Simulation summary

formula & case & method & remark & log10 of the effective defect diffusivity in cm²/s at 100 °C, Fermi level at the conduction band minimum, including trapping at charge -1 & log10 of the effective defect diffusivity in cm²/s at 200 °C, Fermi level at the conduction band minimum, including trapping at charge -1 & log10 of the effective defect diffusivity in cm²/s at 300 °C, Fermi level at the conduction band minimum, including trapping at charge -1 & log10 of the effective defect diffusivity in cm²/s at 400 °C, Fermi level at the conduction band minimum, including trapping at charge -1 \\
\hline
interstitial H in a-InGaZnO4 at a reduced density of 5.24 g/cm³ & N = 168 atoms, sample 4 & HISS + transition-state theory with r2SCAN prefactors & a learned potential made the glass; the activation energy is too high, to judge by measurements; the highest saddle's energy is only estimated & -20.7 & -17.0 & -14.5 & -12.8 \\